Calculated properties

## Ta5Te2 (No. 139)
rev-vdW-DF2 results
calculated band gap: 0.0 eV